Compound & Space group & System & experiment & Method & Remark & Result \\
\hline
GaN (gallium(III) nitride) & - & Fe substituting for Ga (Fe_Ga), neutral charge state, spin moment 5 μB, defect density 1×10²⁰ cm⁻³ & - & PBEsol (partly with r²SCAN force constants) + T-matrix and Boltzmann transport & the same calculation in r2SCAN missed its lab check; leaves out scattering by the defect's spin or reorientation & mean phonon-defect scattering rate τ⁻¹ at a frequency of 1 THz 0.018 ns⁻¹; mean phonon-defect scattering rate τ⁻¹ at a frequency of 1.5 THz 0.087 ns⁻¹; mean phonon-defect scattering rate τ⁻¹ at a frequency of 2 THz 0.27 ns⁻¹; mean phonon-defect scattering rate τ⁻¹ at a frequency of 3 THz 1.2 ns⁻¹; mean phonon-defect scattering rate τ⁻¹ at a frequency of 4 THz 4.6 ns⁻¹; mean phonon-defect scattering rate τ⁻¹ at a frequency of 6 THz 7.6 ns⁻¹ \\
isolated neutral Co–Ir atom pair & - & lowest potential curve found, separated-atom asymptote set to zero & - & scalar-relativistic LDA & not checked against measurements & V(r = 0.8 Å) 403.8 eV; V(r = 0.9 Å) 232.5 eV \\
quartz (silicon dioxide) & P3221, trigonal & As substituting for Si paired with a Si monovacancy (As_Si–V_Si), charge 0, spin 1/2, about C1 symmetry, nucleus: Si with 4 O at 1.60 to 1.61 Å, 4.13 Å from the atom with the most spin & - & HSE06 & - & atomic spin population (Voronoi partitioning) 0.000 electrons \\
4H-carborundum & P63mc, hexagonal & interstitial C paired with the F interstitial (C_i–F_i), 4H polytype, charge -2, spin 1/2, about Cs symmetry, nucleus: C with 4 Si at 1.86 to 1.95 Å, 2.74 Å from the atom with the most spin, mean of 2 alike & - & r²SCAN on HSE06 geometries & - & atomic spin population (Voronoi partitioning) 0.015 electrons \\
pseudomorphic rhodium on molybdenum (100) & - & - & - & RPBE & the same calculation in r2SCAN+rVV10 missed its lab check on wetting & wetting energy per atom for monolayer 1 (relative to unstrained bulk metal, negative if wetting is favorable) -0.80 eV; energy per unit area to cover the bare substrate with one monolayer taken from the bulk metal -1.27 J/m^2; first-layer binding energy per atom with respect to isolated gas-phase atoms (positive if bound) 5.79 eV; first-monolayer subsurface energy relative to the surface overlayer, per atom (negative if burial is favoured) 1.22 eV \\
dissociation of adsorbed CCHCHCHCO into adsorbed CCHCHCHC and O on Ni(111) & - & - & - & rev-vdW-DF2 & not checked against measurements & reaction energy relative to isolated adsorbed species, without coadsorbate interactions -0.65 eV \\
clean (0001) surface of ruthenium & - & reaction Ti(NMe2)4 → Ti(NMe2)3* + NMe2* (Ti(NMe2)4 = tetrakis(dimethylamido)titanium) at a full inhibitor layer of (dimethylamino)trimethylsilane (bound by SiMe3(NMe2) → SiC5H14N* + ½ H2; 1.9 per nm²), simulation cell cross-section 1.57 nm² & - & rev-vdW-DF2//r²SCAN+rVV10 & not checked against measurements; the inhibitors move aside, over an unknown barrier & energy change of reaction from isolated reactants to adsorbed products 0.22 eV \\
non-crystalline In–Ga–Zn oxide with [In]:[Ga]:[Zn] = 3:1:2 & - & Zn atom (bonded to 4 O; to 5 O without the defect; 3.34 Å from the defect) at an O vacancy holding two H (charge 0; as two H on metals; the missing O was bonded to 2 In, 1 Ga and 1 Zn; nearest metals In at 2.1 Å, In at 2.1 Å, Ga at 2.3 Å, Zn at 2.8 Å and Ga at 3.3 Å) & - & r²SCAN & not checked against measurements; a learned potential made the glass; includes a lasting rearrangement of the glass; with the core hole its sign may differ & Zn 1s binding energy shift without final-state effects, relative to the Zn average in the defect-free film 0.09 eV; initial-state zinc 1s core-electron binding energy minus that of the same atom without the defect 0.61 eV \\
tetragonal P42/nmc phase of ZrO2 with Al on 6.25% of the cation sublattice, 1.56% of O sites vacant for charge compensation and a further 1.56% vacant without compensation & - & fully relaxed Zr30Al2O62 supercell, one special quasi-random structure & - & PBEsol & the same calculation in r2SCAN+rVV10 missed its lab check & total energy difference with respect to the polar Pca2_1 polymorph 9.8 meV per formula unit \\
non-crystalline In–Ga–Zn oxide with [In]:[Ga]:[Zn] = 5:1:3 & - & O atom (neighbours In at 2.09 Å (which has 6 O), In at 2.11 Å (6 O), In at 2.24 Å (6 O), In at 2.25 Å (6 O)), pristine, quenched model 1, 1 eV broadening, energies calibrated against the measured ZnO peak & - & r²SCAN with half a core hole & such values missed their lab check; a learned potential made the glass & O K-edge absorption onset at a cross section of 0.25 Mb 531.42 eV; E_centroid (O K-edge XAS, 528–548 eV) 538.70 eV; E_peak (O K-edge XAS, peak 1 of 3) 533.2 eV; O K-edge XAS peak position (peak 2 of 3) 537.9 eV; O K-edge XANES peak position (peak 3 of 3) 541.5 eV \\
α-Al2O3(0001) (hydroxylated, 15.3 μ-OH/nm²) & - & ordered monolayer of the silanetriol C12H28O3Si (O-H* + R-Si(OH)3 → O-Si(OH)2R* + H2O, R = dodecyl) & - & r²SCAN+rVV10 on rev-vdW-DF2 geometries & this kind of calculation missed its lab check; the silanes aren't cross-linked & packing density with the lower energy per molecule (3.41 vs. 5.11) 3.41 molecules/nm² \\
near-interface Ge dangling bond with three Ge back-bonds at HfO2/Ge(001) & - & 0.4 Å into the Ge from interface 1, the upper (001) face of Ge against HfO2, Fermi level at the VBM of Ge, against H2 molecules & - & HISS & one site in one model; not checked against measurements & E_f from the H-passivated site, q = 0 0.63 eV; E_f from the H-passivated site, q = -1 0.98 eV \\
Si (elemental silicon) & - & substitutional Au dopant paired with a substitutional Te dopant (Au_Si–Te_Si), spin magnetic moments of 2 and 1 μB in charge states +1 and 0, respectively & - & r²SCAN & the spin is unsure; the carrier changes its orbital on the way; a real capture probably passes through an excited state; such barriers missed their lab check, and real ones can be far lower & Eb (Marcus), electron capture, q = +1 0.27 eV; non-radiative hole-capture barrier by Marcus theory, starting from charge state 0 0.06 eV \\
Heusler Ni2ZrGa & Fm-3m, cubic & - & a = 6.098 Å (L2_1 Heusler, polycrystal, 300 K, powder XRD Rietveld) & r²SCAN & the lattice has imaginary phonons at 295 K in one or more functionals & a-axis length 6.062 Å \\
β-Si3N4(0001) with 6.0 NH2/nm² and 6.0 NH/nm² & - & band of the bend of CH bonded to two C and Hf (mixed with the C-C stretch of CH bonded to two C and Hf; the highest in wavenumber of 5 such; 2 modes per cell) at the reacting site after the step N-H* + HfCp(NMe2)3 → N-Hf(C5H5)(NMe2)2* + HNMe2, supercell cross-section 1.5 nm² & - & r²SCAN+rVV10 & such values missed their lab check in r2SCAN+rVV10; the product may have lower forms & harmonic freq. (intensity-weighted avg.) 1463 cm⁻¹; vibrational wavenumber in the harmonic approximation with hydrogen exchanged for deuterium 1352 cm⁻¹ \\
gaseous Zr(NMe2)3(OiPr) & - & - & - & PBE0-D3(BJ) & - & Zr-L bond length (L bound through N) 2.047 Å; Zr-L bond length (L bound through O) 1.945 Å; IAO atomic charge at the Zr centre 1.43 e; q_Bader(Zr), central atom 2.45 e \\